Computed values

formula	space group	system	method	remark	result
asymmetric 45.0° grain boundary (4 -4 1)/(-1 -14 10) (Σ99) in fcc Rh	-	-	r2SCAN meta-GGA	not checked against measurements	grain-boundary energy γ_GB 1.66 J m⁻²
Ti(CH3)2Cl2 adsorbed on Al-terminated γ-TiAl(110)	-	-	rev-vdW-DF2	-	sum of net atomic Bader charges over the adsorbate -1.74 e; work function shift on adsorption at 1 adsorbate per 1.37 nm² 0.02 eV; maximum harmonic vibrational wavenumber of the adsorbate 3005 1/cm
CH2OH* → CHOH* + H* on Al/Sc-terminated Al3Sc(111)	-	-	harmonic transition-state theory on optB88-vdW//rev-vdW-DF2	the same calculation in rev-vdW-DF2 missed its lab check on barriers	log10(k_f/s⁻¹) at 200 °C 1.3; log10(k_f/s⁻¹) at 300 °C 3.3; log10(k_f/s⁻¹) at 400 °C 4.7; log10 of the reverse rate constant in s⁻¹ at 300 °C, per site at unit coverages 1.5
4H-SiC	P63mc	Ni on C's site, 4H polytype, quasi-cubic (k) C site, charge +2, Ni relaxed off the site, like an interstitial beside a vacancy, no free-carrier scattering, 1e20 defects/cm³, averaged over directions	PBEsol (partly with r2SCAN force constants) + T-matrix and Boltzmann transport	the same calculation in r2SCAN missed its lab check on dopants that give free carriers; the defect's scattering is probably a little low; from a small supercell, whose images affect the defect strongly	lattice thermal conductivity κ_L at 200 K 193 W/mK; lattice thermal conductivity κ_L at 400 K 97.6 W/mK; lattice thermal conductivity κ_L at 600 K 71.1 W/mK
B + Br system (two neutral atoms in free space)	-	lowest electronic state found, spin-unrestricted	scalar-relativistic r2SCAN	-	N↑ − N↓ at 0.125 Å separation 2; N↑ − N↓ at 0.15 Å separation 2; N↑ − N↓ at 0.2 Å separation 2; N↑ − N↓ at 0.25 Å separation 2; N↑ − N↓ at 0.3 Å separation 2; N↑ − N↓ at 0.35 Å separation 2
dissociation of adsorbed SiF2I2 into adsorbed SiF2I and an adsorbed I atom on Si-terminated IrSi(011) (axes b < a < c)	-	-	rev-vdW-DF2	not checked against measurements	surface reaction energy ΔE, each adsorbate in its own cell -1.86 eV
Be-doped rocksalt GaN with 12.5% cation substitution and charge-compensating vacancies on 4.17% of the nitrogen sites	-	stress-free, one quasi-random Ga42Be6N46 cell	r2SCAN+rVV10	not checked against measurements	cell parameter a 4.217 Å
a free-standing (001) film of 4 cation layers cut from polar orthorhombic (Pca21) HfO2	-	polar axis c, with 2 × (O replaced by 2 F) on each face per 26 Å² cell, faces named by its polarization as cut	r2SCAN+rVV10	not checked against measurements; the film left that phase as it relaxed, and what it became depends on the search	mean cation–F bond length for 2-coordinate F on the negatively polarized surface 2.10 Å; average net Bader charge of F with 2 cation neighbors at the P− surface -0.74 e; mean cation–O bond length for 3-coordinate O on the negatively polarized surface 2.06 Å; average net Bader charge of O with 3 cation neighbors at the P− surface -1.28 e
gas-phase dissociative ionization e⁻ + BCl3(SMe2) → BCl2(SMe2) + Cl⁺ + 2 e⁻	-	-	ωB97M-V//ωB97X-D3(BJ)	not checked against measurements	thermodynamic threshold (T = 0 K) 17.81 eV
a Si vacancy near the interface of HfO2/SiO2 on Si0.75Ge0.25(001) strained to Si	-	1.7 Å into the Si0.75Ge0.25 from interface 1, the upper (001) face of Si0.75Ge0.25 against SiO2, at a site bonded to 1 Ge + 3 Si	r2SCAN meta-GGA	one site in one model; a metastable level in HSE06; a nearby site is lower; a lower state of another sort isn't counted; includes a wider rearrangement of the stack; the same calculation in HSE06 missed its lab check	(0/-1) charge transition level above the VBM of Si0.75Ge0.25 0.14 eV
elementary step TiF2(ads) + H(ads) → TiF(ads) + HF(ads) on the Al-terminated (110) surface of Al3Ti	-	-	harmonic transition-state theory on RPBE//rev-vdW-DF2	the saddle is only one stage's, and another may be higher; DFT didn't follow the whole path	log10(k_f/s⁻¹) at 200 °C, per site at unit coverages -5.8; log10(k_f/s⁻¹) at 300 °C, per site at unit coverages -2.2; log10(k_f/s⁻¹) at 400 °C, per site at unit coverages 0.3; log10 of the reverse rate constant in s⁻¹ at 300 °C, per site at unit coverages 8.6
hafnon (hafnium(IV) silicate)	-	H_i–N_O pair, charge -1, spin 1/2, about C1 symmetry, nucleus: O with 1 Si at 1.61 Å and 2 Hf at 2.18 Å, 2.18 Å from the atom with the most spin	r2SCAN on HSE06 geometries	this charge is never the stable one	Voronoi spin population of the atom 0.032 electrons